First-principles data

HfZrNb2Se6Te2 (Pm) by PBEsol (remark: doubtful: it includes the strain energy of another functional's geometry) -> ΔH_f -0.9 eV/atom
K2FeRuS6 (R3m) by PET-OMat-S (machine-learned potential) -> ΔH_f -0.5 eV/atom
francium copper arsenide (FrCuAs) (C2/m, #12) by HSE06 (remark: doubtful: it includes the strain energy of another functional's geometry) -> ΔH_f -0.3 eV/atom
C5 Si3 Ta1 Ti1 (Cm, #8) by r2SCAN -> ΔH_f -0.2 eV/atom
Ga1 In1 S2 Se1 (Cm, #8) by PBEsol -> ΔH_f -0.6 eV/atom
cesium platinum telluride (Cs2Pt3Te4) (Fmmm, #69) by PET-OMAD-S+D3(BJ) (machine-learned potential) (remark: doubtful: it relaxed to a cell whose proportions differ from the given one's by over 8%) -> ΔH_f -0.5 eV/atom
Ti-Pd-In compound Ti3Pd4In2 (P-3m1, #164) by LDA (remark: doubtful: it includes the strain energy of another functional's geometry) -> ΔH_f -0.5 eV/atom
gallium tin arsenide (GaSn2As) (I-42d, #122) by PBEsol -> ΔH_f 0.0 eV/atom